DFT results

[r2SCAN] Er3Rh2Ge3 (Cmcm): volume per atom = 19.4 Å^3/atom